First-principles data

When AuSr2Te (010) (Cmcm, #63) is calculated with r2SCAN+rVV10, the surface energy is 0.39 J/m².